Sc4GeN3 (P6_3/mmc, hexagonal) by r2SCAN+rVV10 → volume 13.2 Å³/atom